Relaxed structures from a DFT study of Ge on Al's site at the 1/2⟨110⟩ 60° dislocation in Al (Fm-3m)

They can include metastable forms and reference structures, such as a clean host or a free molecule. Learned potentials proposed many of the starting structures, and made any amorphous part.

The defect in the dipole's cell (Al629Ge), relaxed in PBEsol with the first 420 atoms held:
630
Lattice="43.3893 0 -0.7098 1.2841 27.7781 0.7352 0 0 8.5178" pbc="T T T"
Al 20.826 1.059 -0.305
Al 42.283 10.453 -0.291
Al 39.009 12.646 -0.262
Al 22.583 3.271 -0.233
Al 24.313 5.518 -0.17
Al 40.767 8.048 -0.192
Al 37.442 10.248 -0.186
Al 29.294 5.449 -0.14
Al 34.268 5.519 -0.109
Al 39.254 5.678 -0.104
Al 26.018 7.792 -0.125
Al 30.944 7.769 -0.119
Al 21.109 7.94 -0.125
Al 35.867 7.873 -0.133
Al 27.684 10.086 -0.096
Al 32.569 10.109 -0.125
Al 22.811 10.21 -0.08
Al 41.154 1.187 -0.003
Al 42.734 3.523 -0.03
Al 24.48 12.485 -0.044
Al 2.209 8.272 0.344
Al 3.698 10.674 0.251
Al 0.896 5.864 0.652
Al 2.873 1.386 0.794
Al 4.491 3.717 0.83
Al 44.328 24.488 0.819
Al 8.019 1.49 0.991
Al 42.991 15.171 1.014
Al 18.273 1.177 1.109
Al 13.153 1.408 1.09
Al 9.747 3.768 1.118
Al 6.125 5.994 1.135
Al 41.42 12.756 1.096
Al 20.053 3.373 1.179
Al 14.944 3.61 1.175
Al 21.814 5.596 1.242
Al 43.195 8.152 1.166
Al 39.868 10.345 1.187
Al 26.805 5.466 1.262
Al 36.758 5.592 1.316
Al 16.768 5.804 1.251
Al 41.759 5.77 1.322
Al 11.492 6.012 1.274
Al 28.48 7.762 1.299
Al 33.406 7.808 1.298
Al 23.559 7.853 1.292
Al 18.676 8.045 1.302
Al 38.322 7.954 1.264
Al 13.914 8.303 1.338
Al 25.244 10.131 1.331
Al 30.127 10.079 1.312
Al 35.008 10.167 1.269
Al 40.196 3.424 1.367
Al 9.278 8.399 1.398
Al 20.391 10.314 1.353
Al 15.6 10.571 1.396
Al 22.07 12.585 1.393
Al 17.28 12.84 1.433
Al 10.841 10.766 1.463
Al 12.485 13.056 1.479
Al 18.94 15.113 1.468
Al 14.131 15.335 1.505
Al 9.285 15.421 1.545
Al 20.624 17.385 1.509
Al 15.8 17.611 1.541
Al 2.543 26.828 1.519
Al 4.59 8.361 1.597
Al 6.091 10.733 1.584
Al 7.673 13.087 1.55
Al 4.438 15.35 1.617
Al 1.169 17.57 1.647
Al 6.042 17.709 1.586
Al 10.927 17.733 1.557
Al 2.744 19.945 1.594
Al 17.502 19.881 1.586
Al 12.593 20.028 1.586
Al 7.667 20.05 1.58
Al 19.306 22.127 1.638
Al 4.342 22.299 1.57
Al 14.298 22.302 1.631
Al 9.317 22.37 1.6
Al 5.97 24.639 1.578
Al 7.621 26.969 1.622
Al 2.851 12.971 1.67
Al 21.102 24.333 1.704
Al 16.026 24.549 1.694
Al 10.992 24.67 1.651
Al 12.698 26.944 1.728
Al 1.298 10.569 1.763
Al 17.784 26.762 1.766
Al 1.9 3.621 2.147
Al 0.314 1.288 2.159
Al 3.465 5.945 2.217
Al 43.389 26.731 2.198
Al 5.437 1.463 2.298
Al 43.678 19.864 2.326
Al 7.12 3.751 2.441
Al 43.83 12.869 2.449
Al 20.826 1.059 2.534
Al 15.714 1.298 2.523
Al 10.59 1.477 2.476
Al 42.283 10.453 2.548
Al 22.583 3.271 2.606
Al 17.508 3.488 2.596
Al 12.357 3.721 2.583
Al 40.767 8.048 2.648
Al 39.009 12.646 2.577
Al 29.294 5.449 2.7
Al 24.312 5.518 2.669
Al 34.268 5.519 2.73
Al 19.304 5.694 2.663
Al 39.254 5.678 2.736
Al 14.176 5.92 2.684
Al 8.78 6.023 2.666
Al 26.018 7.792 2.714
Al 30.943 7.769 2.72
Al 21.109 7.94 2.714
Al 35.867 7.873 2.706
Al 16.274 8.166 2.736
Al 27.684 10.086 2.743
Al 32.569 10.109 2.714
Al 37.442 10.248 2.653
Al 41.154 1.187 2.837
Al 42.734 3.523 2.809
Al 11.592 8.408 2.785
Al 22.811 10.21 2.76
Al 17.988 10.436 2.791
Al 13.221 10.698 2.846
Al 24.48 12.485 2.796
Al 19.672 12.708 2.832
Al 6.946 8.365 2.88
Al 8.466 10.761 2.934
Al 14.886 12.964 2.875
Al 10.078 13.096 2.929
Al 21.332 14.981 2.868
Al 16.541 15.235 2.907
Al 11.711 15.399 2.942
Al 18.22 17.507 2.947
Al 5.264 13.044 3.023
Al 6.861 15.402 2.995
Al 3.602 17.651 3.031
Al 8.484 17.739 2.988
Al 13.367 17.689 2.969
Al 19.935 19.776 2.998
Al 5.204 20.01 3.003
Al 15.051 19.967 3.008
Al 10.131 20.057 3.002
Al 1.852 22.226 2.984
Al 6.83 22.35 3.002
Al 11.806 22.353 3.037
Al 3.457 24.572 2.968
Al 8.481 24.676 3.034
Al 5.082 26.911 2.983
Al 3.698 10.674 3.091
Al 2.017 15.271 3.087
Al 16.796 22.224 3.058
Al 18.557 24.448 3.121
Al 13.506 24.626 3.097
Al 10.161 26.978 3.105
Al 2.209 8.272 3.184
Al 20.337 26.644 3.191
Al 15.237 26.868 3.173
Al 0.896 5.864 3.491
Al 2.873 1.386 3.633
Al 4.491 3.717 3.669
Al 44.328 24.488 3.658
Al 8.019 1.49 3.83
Al 18.273 1.177 3.948
Al 13.153 1.408 3.929
Al 41.42 12.756 3.935
Al 42.991 15.171 3.853
Al 20.053 3.373 4.018
Al 14.944 3.61 4.014
Al 9.747 3.768 3.958
Al 6.125 5.994 3.974
Al 43.195 8.152 4.005
Al 39.868 10.345 4.027
Al 26.805 5.466 4.102
Al 21.814 5.596 4.082
Al 16.768 5.804 4.09
Al 11.492 6.012 4.114
Al 28.48 7.762 4.138
Al 33.406 7.808 4.137
Al 23.559 7.853 4.131
Al 18.676 8.045 4.142
Al 38.322 7.954 4.104
Al 35.008 10.167 4.108
Al 40.196 3.424 4.206
Al 36.758 5.592 4.155
Al 41.759 5.77 4.161
Al 13.914 8.303 4.177
Al 9.278 8.399 4.238
Al 25.244 10.131 4.17
Al 30.127 10.079 4.152
Al 20.391 10.314 4.192
Al 15.6 10.571 4.235
Al 22.07 12.585 4.233
Al 10.841 10.766 4.302
Al 17.28 12.84 4.272
Al 12.485 13.056 4.318
Al 18.94 15.113 4.308
Al 14.131 15.335 4.344
Al 20.624 17.385 4.349
Al 4.59 8.361 4.436
Al 6.091 10.733 4.423
Al 7.673 13.087 4.389
Al 9.285 15.421 4.384
Al 15.8 17.611 4.38
Al 6.042 17.709 4.425
Al 10.927 17.733 4.397
Al 2.744 19.945 4.433
Al 17.502 19.881 4.426
Al 12.593 20.028 4.425
Al 7.667 20.05 4.419
Al 4.342 22.299 4.409
Al 9.317 22.37 4.44
Al 5.97 24.639 4.417
Al 2.543 26.828 4.358
Al 2.851 12.971 4.509
Al 4.438 15.35 4.456
Al 1.169 17.57 4.487
Al 19.306 22.127 4.477
Al 14.298 22.302 4.47
Al 21.102 24.333 4.543
Al 16.026 24.549 4.533
Al 10.992 24.67 4.49
Al 7.621 26.969 4.461
Al 1.298 10.569 4.602
Al 17.784 26.762 4.605
Al 12.698 26.944 4.567
Al 0.314 1.288 4.998
Al 1.9 3.621 4.986
Al 43.389 26.731 5.037
Al 5.437 1.463 5.137
Al 3.465 5.945 5.056
Al 43.678 19.864 5.165
Al 10.59 1.477 5.316
Al 7.12 3.751 5.281
Al 43.83 12.869 5.289
Al 20.826 1.059 5.374
Al 15.714 1.298 5.362
Al 22.583 3.271 5.445
Al 17.508 3.488 5.436
Al 12.357 3.721 5.422
Al 42.283 10.453 5.387
Al 39.009 12.646 5.417
Al 29.294 5.449 5.539
Al 24.312 5.518 5.508
Al 19.304 5.694 5.502
Al 14.176 5.92 5.523
Al 8.78 6.023 5.506
Al 35.867 7.873 5.545
Al 40.767 8.048 5.487
Al 37.442 10.248 5.493
Al 42.734 3.523 5.648
Al 34.268 5.519 5.57
Al 39.254 5.678 5.575
Al 26.018 7.792 5.553
Al 30.944 7.769 5.56
Al 21.109 7.94 5.553
Al 16.274 8.166 5.576
Al 11.592 8.408 5.624
Al 27.684 10.086 5.582
Al 32.569 10.109 5.554
Al 22.811 10.21 5.599
Al 17.988 10.436 5.63
Al 24.48 12.485 5.635
Al 41.154 1.187 5.676
Al 6.946 8.365 5.72
Al 13.221 10.698 5.685
Al 19.672 12.708 5.671
Al 14.886 12.964 5.714
Al 21.332 14.981 5.707
Al 16.541 15.235 5.746
Al 8.466 10.761 5.773
Al 10.078 13.096 5.768
Al 6.861 15.402 5.835
Al 11.711 15.399 5.781
Al 18.22 17.507 5.787
Al 8.484 17.739 5.827
Al 13.367 17.689 5.809
Al 19.935 19.776 5.837
Al 5.204 20.01 5.842
Al 15.051 19.967 5.847
Al 10.131 20.057 5.841
Al 1.852 22.226 5.823
Al 6.83 22.35 5.841
Al 3.457 24.572 5.807
Al 5.082 26.911 5.823
Al 3.698 10.674 5.93
Al 5.264 13.044 5.863
Al 2.017 15.271 5.926
Al 3.602 17.651 5.871
Al 16.796 22.224 5.897
Al 11.806 22.353 5.877
Al 13.506 24.626 5.936
Al 8.481 24.676 5.873
Al 10.161 26.978 5.945
Al 2.209 8.272 6.023
Al 18.557 24.448 5.96
Al 20.337 26.644 6.031
Al 15.237 26.868 6.012
Al 0.896 5.864 6.33
Al 2.873 1.386 6.472
Al 4.491 3.717 6.508
Al 44.328 24.488 6.497
Al 8.019 1.49 6.669
Al 42.991 15.171 6.692
Al 18.273 1.177 6.787
Al 13.153 1.408 6.769
Al 9.747 3.768 6.797
Al 6.125 5.994 6.814
Al 43.195 8.152 6.845
Al 41.42 12.756 6.775
Al 20.053 3.373 6.858
Al 14.944 3.61 6.853
Al 26.805 5.466 6.941
Al 21.814 5.596 6.921
Al 16.768 5.804 6.929
Al 38.322 7.954 6.943
Al 35.008 10.167 6.948
Al 39.868 10.345 6.866
Al 40.196 3.424 7.046
Al 36.758 5.592 6.995
Al 41.759 5.77 7
Al 11.493 6.012 6.953
Al 28.48 7.762 6.977
Al 33.406 7.808 6.976
Al 23.559 7.853 6.971
Al 18.676 8.045 6.981
Al 13.914 8.303 7.016
Al 25.244 10.131 7.01
Al 30.127 10.079 6.991
Al 20.391 10.314 7.032
Al 9.278 8.399 7.077
Al 15.6 10.571 7.074
Al 10.841 10.766 7.142
Al 22.07 12.585 7.072
Al 17.28 12.84 7.112
Al 18.94 15.113 7.147
Al 7.673 13.087 7.228
Al 12.485 13.056 7.157
Al 14.131 15.335 7.183
Al 9.285 15.421 7.223
Al 20.624 17.385 7.188
Al 15.8 17.611 7.219
Al 10.927 17.733 7.236
Al 4.342 22.299 7.248
Al 2.543 26.828 7.197
Al 4.59 8.361 7.275
Al 6.091 10.733 7.262
Al 2.851 12.971 7.348
Al 4.438 15.35 7.295
Al 1.169 17.57 7.326
Al 6.042 17.709 7.265
Al 2.744 19.945 7.273
Al 17.502 19.881 7.265
Al 12.593 20.028 7.264
Al 7.667 20.05 7.258
Al 19.306 22.127 7.316
Al 14.298 22.302 7.31
Al 9.317 22.37 7.279
Al 5.97 24.639 7.256
Al 10.992 24.67 7.33
Al 7.621 26.969 7.301
Al 1.298 10.569 7.442
Al 21.102 24.333 7.382
Al 16.026 24.549 7.372
Al 17.784 26.762 7.445
Al 12.698 26.944 7.406
Al 0.314 1.288 7.838
Al 1.9 3.621 7.826
Al 3.465 5.945 7.895
Al 43.389 26.731 7.876
Al 5.437 1.463 7.977
Al 43.678 19.864 8.005
Al 7.12 3.751 8.12
Al 43.83 12.869 8.128
Al 15.714 1.298 8.202
Al 10.59 1.477 8.155
Al 17.508 3.488 8.275
Al 12.357 3.721 8.262
Al 19.304 5.694 8.341
Al 8.78 6.023 8.345
Al 14.176 5.92 8.362
Al 16.274 8.166 8.415
Al 11.592 8.408 8.464
Al 17.988 10.436 8.47
Al 13.221 10.698 8.524
Al 19.672 12.708 8.511
Al 21.332 14.981 8.546
Al 6.946 8.365 8.559
Al 8.466 10.761 8.613
Al 14.886 12.964 8.553
Al 10.078 13.096 8.607
Al 16.541 15.235 8.586
Al 11.711 15.399 8.621
Al 18.22 17.507 8.626
Al 13.367 17.689 8.648
Al 3.457 24.572 8.647
Al 5.264 13.044 8.702
Al 6.861 15.402 8.674
Al 3.602 17.651 8.71
Al 8.484 17.739 8.667
Al 19.935 19.776 8.677
Al 5.204 20.01 8.681
Al 15.051 19.967 8.687
Al 10.131 20.057 8.68
Al 1.852 22.226 8.663
Al 16.796 22.224 8.737
Al 6.83 22.35 8.681
Al 11.806 22.353 8.716
Al 8.481 24.676 8.713
Al 5.082 26.911 8.662
Al 2.017 15.271 8.766
Al 18.557 24.448 8.8
Al 13.506 24.626 8.776
Al 10.161 26.978 8.784
Al 20.337 26.644 8.87
Al 15.237 26.868 8.852
Al 25.912 0.878 -0.267
Al 27.619 3.148 -0.188
Al 34.175 12.468 -0.158
Al 30.99 0.839 -0.15
Al 32.638 3.177 -0.111
Al 37.67 3.33 -0.065
Al 29.326 12.396 -0.085
Al 30.939 14.725 -0.092
Al 36.066 0.99 -0.049
Al 26.126 14.764 -0.02
Al 27.073 21.806 0.18
Al 28.842 24.052 0.331
Al 23.661 24.213 0.283
Ge 32.482 21.884 0.36
Al 25.455 26.415 0.37
Al 30.586 26.322 0.477
Al 34.152 24.088 0.687
Al 35.74 26.432 0.686
Al 37.743 21.955 0.836
Al 39.278 24.3 0.794
Al 40.847 26.633 0.759
Al 41.233 19.768 0.944
Al 42.748 22.14 0.858
Al 39.717 17.366 1.042
Al 23.372 0.954 1.127
Al 38.171 14.951 1.139
Al 36.398 19.553 1.099
Al 28.449 0.839 1.199
Al 25.105 3.195 1.203
Al 36.595 12.547 1.212
Al 34.916 17.142 1.2
Al 33.525 0.902 1.329
Al 30.13 3.14 1.27
Al 35.151 3.244 1.336
Al 31.781 5.467 1.3
Al 31.751 12.415 1.303
Al 33.35 14.77 1.272
Al 38.611 1.088 1.397
Al 26.9 12.419 1.357
Al 28.534 14.721 1.368
Al 23.725 14.857 1.425
Al 30.148 17.055 1.36
Al 31.673 19.479 1.388
Al 25.391 17.124 1.451
Al 27.03 19.409 1.506
Al 22.34 19.654 1.561
Al 29.761 21.797 1.613
Al 24.419 21.902 1.614
Al 26.242 24.103 1.716
Al 28.016 26.344 1.823
Al 22.894 26.525 1.776
Al 31.455 24.069 1.888
Al 33.171 26.338 2.024
Al 35.217 21.86 2.185
Al 36.732 24.203 2.176
Al 41.806 24.394 2.229
Al 38.301 26.534 2.154
Al 40.251 22.048 2.281
Al 42.133 17.473 2.403
Al 38.804 19.667 2.421
Al 40.58 15.061 2.493
Al 37.313 17.253 2.533
Al 25.912 0.878 2.572
Al 35.762 14.848 2.626
Al 30.99 0.842 2.69
Al 27.618 3.149 2.651
Al 32.639 3.177 2.729
Al 34.175 12.468 2.682
Al 30.94 14.729 2.745
Al 32.518 17.084 2.707
Al 34.021 19.446 2.681
Al 36.065 0.99 2.791
Al 37.669 3.33 2.774
Al 29.327 12.396 2.754
Al 26.126 14.764 2.819
Al 27.771 17.049 2.831
Al 23.012 17.251 2.903
Al 29.342 19.41 2.881
Al 24.702 19.52 2.956
Al 27.092 21.806 3.021
Al 21.837 22.016 3.049
Al 23.66 24.214 3.123
Al 32.52 21.83 3.181
Al 28.841 24.052 3.178
Al 25.453 26.415 3.21
Al 30.584 26.326 3.321
Al 34.137 24.091 3.515
Al 35.738 26.429 3.524
Al 39.272 24.297 3.635
Al 40.846 26.632 3.599
Al 37.733 21.955 3.678
Al 42.749 22.139 3.698
Al 41.233 19.769 3.783
Al 39.718 17.366 3.882
Al 36.397 19.554 3.944
Al 28.448 0.841 4.039
Al 23.372 0.955 3.966
Al 25.105 3.195 4.043
Al 38.171 14.95 3.978
Al 34.914 17.145 4.04
Al 30.13 3.139 4.111
Al 31.781 5.467 4.139
Al 31.752 12.415 4.141
Al 36.595 12.547 4.052
Al 33.349 14.774 4.11
Al 33.525 0.901 4.167
Al 38.609 1.088 4.237
Al 35.151 3.245 4.176
Al 26.901 12.419 4.196
Al 28.533 14.72 4.207
Al 30.144 17.051 4.196
Al 31.667 19.45 4.227
Al 23.725 14.856 4.264
Al 25.39 17.122 4.29
Al 27.023 19.408 4.343
Al 22.34 19.654 4.401
Al 29.829 21.791 4.446
Al 24.418 21.901 4.452
Al 26.241 24.101 4.555
Al 22.894 26.525 4.616
Al 31.488 24.058 4.712
Al 28.013 26.345 4.661
Al 33.173 26.342 4.865
Al 35.171 21.865 5.018
Al 36.712 24.197 5.015
Al 38.296 26.53 4.993
Al 40.252 22.047 5.12
Al 41.807 24.395 5.068
Al 42.133 17.473 5.242
Al 40.58 15.061 5.333
Al 38.804 19.667 5.261
Al 25.91 0.878 5.412
Al 37.312 17.252 5.372
Al 30.991 0.841 5.531
Al 27.619 3.149 5.491
Al 34.175 12.467 5.52
Al 35.761 14.848 5.466
Al 32.519 17.08 5.546
Al 34.01 19.453 5.527
Al 36.064 0.987 5.63
Al 32.639 3.177 5.567
Al 37.669 3.329 5.614
Al 29.326 12.396 5.592
Al 30.94 14.727 5.585
Al 26.126 14.763 5.658
Al 27.769 17.049 5.67
Al 23.013 17.251 5.743
Al 29.334 19.407 5.714
Al 24.702 19.519 5.797
Al 27.101 21.807 5.857
Al 21.837 22.016 5.888
Al 32.47 21.812 6.027
Al 28.85 24.053 6.007
Al 23.66 24.213 5.961
Al 25.452 26.416 6.048
Al 30.587 26.326 6.155
Al 34.119 24.084 6.359
Al 35.732 26.424 6.365
Al 40.847 26.632 6.437
Al 37.73 21.956 6.513
Al 42.75 22.14 6.537
Al 39.273 24.298 6.472
Al 41.234 19.768 6.622
Al 39.717 17.365 6.72
Al 23.373 0.954 6.806
Al 38.171 14.95 6.817
Al 36.397 19.552 6.778
Al 28.449 0.839 6.879
Al 25.104 3.195 6.882
Al 36.594 12.547 6.891
Al 33.35 14.774 6.95
Al 34.913 17.147 6.881
Al 33.523 0.899 7.007
Al 30.131 3.14 6.95
Al 35.15 3.243 7.015
Al 31.781 5.467 6.978
Al 26.901 12.419 7.036
Al 31.752 12.416 6.982
Al 28.533 14.718 7.047
Al 30.142 17.045 7.036
Al 38.61 1.088 7.075
Al 23.725 14.857 7.104
Al 25.391 17.124 7.13
Al 31.657 19.42 7.066
Al 27.028 19.41 7.184
Al 22.34 19.655 7.241
Al 29.772 21.779 7.28
Al 24.421 21.903 7.29
Al 26.246 24.102 7.391
Al 31.455 24.055 7.541
Al 28.018 26.344 7.5
Al 22.894 26.525 7.455
Al 33.168 26.331 7.708
Al 38.299 26.532 7.831
Al 35.197 21.867 7.853
Al 36.725 24.202 7.856
Al 41.806 24.394 7.906
Al 40.25 22.046 7.959
Al 42.133 17.473 8.081
Al 38.803 19.665 8.099
Al 40.58 15.061 8.173
Al 37.313 17.251 8.211
Al 35.762 14.848 8.305
Al 32.519 17.078 8.391
Al 34.014 19.449 8.36
Al 27.771 17.049 8.51
Al 23.012 17.251 8.582
Al 29.343 19.408 8.564
Al 24.704 19.521 8.636
Al 21.839 22.017 8.727
